Tl3O2 in P-3m1, wavelength: 633, thickness: 10; r2SCAN meta-GGA; CIE 1976 a,b chroma: 3; flat-surface absorptance averaged over the solar spectrum: 67 %; visible light transmission (VLT) at 10 nm film thickness: 49 %; width of the photon-energy range with indefinite permittivity: 0.00 eV; absolute reflectance anisotropy between polarizations at 633 nm: 3 points
Mg2Hg2In in I4mm, wavelength: 250, thickness: 10; DFT (PBE); CIE 1976 a,b chroma: 0.00; flat-surface absorptance averaged over the solar spectrum: 14 %; visible light transmission (VLT) at 10 nm film thickness: 19 %; width of the photon-energy range with indefinite permittivity: 0.00 eV; absolute reflectance anisotropy between polarizations at 250 nm: 2 points
AcBiI in Cmcm, wavelength: 633, thickness: 10; r2SCAN meta-GGA; CIE 1976 a,b chroma: 6; flat-surface absorptance averaged over the solar spectrum: 63 %; visible light transmission (VLT) at 10 nm film thickness: 65 %; width of the photon-energy range with indefinite permittivity: 1.09 eV; absolute reflectance anisotropy between polarizations at 633 nm: 16 points
Hf2NCl2 in P-3m1, wavelength: 633, thickness: 10; DFT (PBEsol); CIE 1976 a,b chroma: 12; flat-surface absorptance averaged over the solar spectrum: 49 %; visible light transmission (VLT) at 10 nm film thickness: 65 %; width of the photon-energy range with indefinite permittivity: 1.14 eV; absolute reflectance anisotropy between polarizations at 633 nm: 28 points
Ti4Pt3 in P4/mmm, wavelength: 633, thickness: 10; DFT (PBEsol); CIE 1976 a,b chroma: 7; flat-surface absorptance averaged over the solar spectrum: 37 %; visible light transmission (VLT) at 10 nm film thickness: 28 %; width of the photon-energy range with indefinite permittivity: 0.00 eV; absolute reflectance anisotropy between polarizations at 633 nm: 2 points
CaIn2Sn2 in Cmmm, wavelength: 300, thickness: 10; DFT (PBE); CIE 1976 a,b chroma: 3; flat-surface absorptance averaged over the solar spectrum: 17 %; visible light transmission (VLT) at 10 nm film thickness: 20 %; width of the photon-energy range with indefinite permittivity: 0.00 eV; absolute reflectance anisotropy between polarizations at 300 nm: 2 points
BaMg2Cd2 in I4/mmm, wavelength: 300, thickness: 10; DFT (PBEsol); CIE 1976 a,b chroma: 8; flat-surface absorptance averaged over the solar spectrum: 30 %; visible light transmission (VLT) at 10 nm film thickness: 35 %; width of the photon-energy range with indefinite permittivity: 0.00 eV; absolute reflectance anisotropy between polarizations at 300 nm: 18 points
MgPt2Al2 in P-3m1, wavelength: 633, thickness: 10; DFT (PBEsol); CIE 1976 a,b chroma: 14; flat-surface absorptance averaged over the solar spectrum: 40 %; visible light transmission (VLT) at 10 nm film thickness: 40 %; width of the photon-energy range with indefinite permittivity: 0.00 eV; absolute reflectance anisotropy between polarizations at 633 nm: 1 points; ⟨σ_abs⟩/V over the 400–700 nm band for a small sphere in H₂O: 18.7 μm² per μm³